## Mn₃Ga₂Al [Cmmm]
PBE results
volume: 13.3 Å³ per atom

## Li₂V₃F₈ [F222]
r²SCAN+rVV10 results
energy of formation: -3.05 eV per atom

## MoAl₁₂ [Im3̄]
r²SCAN results
energy of formation: -0.11 eV per atom

## Ba3(AsO4)2 [R-3m], gap: HSE06, wavelength: 589, thickness: 500
r²SCAN with independent particles and HSE06's gap, at 589 nm results
refractive index at 589 nm, if that lies below the direct gap: 1.81
birefringence at 589 nm, if that lies below the direct gap: 0.013

## LaTa₂O₆ [Fm3̄m]
r²SCAN results
density: 7.95 g/cm³
cohesive energy: 7.34 eV/atom
states at Fermi level: 0.21 per eV per atom

## Mn(OH)₃ [P1]
r²SCAN+U+rVV10 results
density: 3.38 g/cm³
energy above competing phases: 29 meV/atom

## Cs₄PtAu₂ [I4̄2d]
r²SCAN with spin-orbit coupling results
spin splitting at the valence edge in r2SCAN: 13 meV
spin splitting at the conduction edge in r2SCAN: 29 meV
Rashba coefficient of the conduction edge in r2SCAN: 0.21 eV Å
share of the conduction edge's spins on one axis in r2SCAN: 71 %
overall share of the conduction edge's spins on one axis in r2SCAN: 34 %

## YAlH₆ [R3̄m]
r²SCAN results
energy of formation: -0.36 eV per atom

## Cs₆Po₂BrCl [P4mm]
r²SCAN+rVV10 results
volume: 51.3 Å³ per atom

## Ti₂MnFeCo₄ [P4/mmm]
r²SCAN results
net moment: 1.35 μB per atom

## YPd₃S₄ [Pm3̄n]
r²SCAN results
bulk modulus: 116 GPa

## UReCN [Pnma]
r²SCAN results
density: 15.24 g/cm³
energy above competing phases: 158 meV/atom
cohesive energy: 7.00 eV/atom
states at Fermi level: 0.56 per eV per atom